Calculated properties

A two-dimensional (2D) nanosheet of Mg2SeI2 was studied in HISS, where its E_vac − E_CBM equals 3.17 eV.

Within TASK, HgSnSe (P3m1) is found to have a conduction-band effective mass of 0.25 mₑ.

A (100) film of NiAl2 (about 8 Å thick ({100} on the underlying tetragonal axes), with Ga for the outermost Al) was studied in optB88-vdW (remark: doubtful), where its density of electronic states g(E) within roughly 0.2 eV on either side of the Fermi level equals 0.366 states/eV per atom.

Within PBEsol, tetragonal Fe4GaSn2Ge (I4mm, tetragonal) is found to have a density of electronic states g(E) within roughly 0.4 eV on either side of the Fermi level of 0.860 states/eV per atom and a ΔH_mix relative to Fe4Ga3Ge (P4/mmm) and Fe4Sn3Ge (P4/mmm) of 0.464 meV/atom.

Within HISS, the (001) surface of scheelite LuPO4 (8.2 Å thick film) is found to have an E_vac − E_CBM of 1.62 eV.

Within BEEF-vdW, the (110) surface of monoclinic La3Pt2Cu4 (C2/m, monoclinic) (7.9 Å thick film) is found to have a density of electronic states g(E) within roughly 0.2 eV on either side of the Fermi level of 0.650 states/eV per atom.

Within HSE06, a neutral Ge-site vacancy (5-fold site) in tetragonal LaAu2Ge2 (P4/nmm, tetragonal) (30-atom supercell) is found to have a density of electronic states g(E) within roughly 0.4 eV on either side of the Fermi level of 0.334 states/eV per atom.

Within r2SCAN, a neutral Mo vacancy in CaMo2Ge2C (P4/mmm) (24-atom cell, from the pure elements) is found to have a ΔEf of 2.92 eV.

A substitutional Si impurity at the Al site (site 1 of 3) in tetragonal CuAl5 (P4/mmm, tetragonal) (substitution level 1/20) was studied in SCAN+rVV10, where its density of electronic states g(E) within roughly 0.4 eV on either side of the Fermi level equals 0.349 states/eV per atom.

Within PBEsol+DMFT, the (010) surface of monoclinic BaPd2SnSb (P21/m, monoclinic) (9.3 Å thick film) is found to have a largest long-lived d-shell local moment in the paramagnetic state of 0.019 μ_B, a max. d-shell μ_inst of 0.667 μ_B and a quasiparticle mass enhancement of 1.010.

The (0001) surface of rhombohedral MoPd2 (R-3m, rhombohedral) (13.4 Å thick film) was studied in r2SCAN, where its surface energy equals 1.19 J/m².

Within HSE06, Se substituting for As (next to 3 Al and 1 In) in In5Al3As2Sb6 (Pm) (1 in 4) is found to have a calculated largest energy gap near the Fermi level of 0.393 eV and a calculated HOMO-LUMO energy gap ΔEHL of 0.000 eV.

The (010) surface of MnFe2Ni3 (Amm2) (5.2 Å film) was studied in PET-OMat-S (machine-learned potential), where its surface energy equals 2.30 J/m².

Within MGGAC, the (010) surface of monoclinic CaWO4 (P2/c, monoclinic) (5.8 Å thick film) is found to have an E_vac − E_CBM of 2.96 eV.

trigonal MgZn5Se4Te2 (P31m, trigonal) was studied in TM, where its conduction-band effective mass equals 0.14 mₑ.

Within LDA, tetragonal CaIrAl3Ga3 (P4mm, tetragonal) is found to have a density of electronic states g(E) within roughly 0.4 eV on either side of the Fermi level of 0.340 states/eV per atom.